Computed values

rev-vdW-DF2 run on orthorhombic SnGeSSe (space group Pmc21, #26) finished: volume = 24.3 A^3/atom
PBE+D3(BJ) run on HfTe2 (space group P-3m1), sheet, 1 layer finished: mean nearest-neighbour (NN) spacing = 2.879 Å, thickness d from the bottommost to the topmost atom = 3.597 Å, unit-cell parameter a = 3.893 Å
PET-MAD-S 1.6 (machine-learned potential) run on tetragonal Li3PS4 (space group I-42m, #121), (100) facet, 5.5 Å film finished: γ_surf = 0.51 J/m²
DFT (PBEsol) run on trigonal Si3CGe2 (space group P3m1, #156) finished: unit-cell parameter a = 3.643 Å, lattice parameter c = 9.113 Å, calculated density = 3.828 g cm⁻³, mean nearest-neighbour (NN) spacing = 2.152 Å, shortest interatomic distance = 1.904 Å
r2SCAN meta-GGA run on NaMgAs (space group P4/nmm), neutral Mg vacancy, 48-atom cell, from the pure elements finished: E_f = 3.44 eV
PBE+D3(BJ) run on trigonal Mo4S5Se3 (space group P3m1, #156), Bi dopant on a Mo site (site 1 of 4), 1 in 12 finished: unit-cell parameter a = 3.254 Å, lattice parameter c = 24.52 Å, ⟨dNN⟩ (dopant site, 6-fold coordination) = 2.753 Å, atomic volume change ΔΩ/Ω0 = 3.183 %
DFT (PBEsol) run on orthorhombic TiSi (space group Cmmm, #65), (010) facet, 6.3 Å film (remark: doubtful: it includes the strain energy of another functional's geometry) finished: γ_surf = 1.35 J/m²
HSE06@PBE run on rhombohedral NaYAsBr (space group R3m, #160), (11-20) facet, 8.2 Å film finished: ionization potential (IP) = 4.64 eV
r2SCAN meta-GGA run on Al3P2As (space group P3m1), (11-20) surface, 9.8 Å film finished: ionization potential (IP) = 5.83 eV
DFT-LDA run on tetragonal Si3Ge (space group P-4m2, #115) finished: highest zone-center phonon frequency of the computed cell = 490.6 cm-1, ΔE_mix vs. Fd-3m Si and Fd-3m Ge = 5.207 meV atom⁻¹
DFT-LDA run on monoclinic SnSi4C5 (space group Cm, #8) finished: unit-cell parameter a = 10.48 Å, cell length b = 3.153 Å, lattice parameter c = 7.747 Å
rigid-ion Morse (force field) run on orthorhombic ZrTiO4 (space group Pmn21, #31), (100) facet, 3.9 Å film finished: γ_surf = 0.83 J/m²